amorphous Ga-Zn oxide (Ga:Zn = 1:5), O atom (bonded to 4 Zn; 2.90 Å from the defect) at interstitial H (charge -1; as H on metal; nearest metals Zn at 1.7 Å, Ga at 1.8 Å, Zn at 2.2 Å, Zn at 3.0 Å and Zn at 3.1 Å)
functional: LAK on r2SCAN geometries
remark: such values missed their lab check; a learned potential made the glass; usually not the lowest form at this charge
quadrupole coupling C_Q of ¹⁷O: 1.17 MHz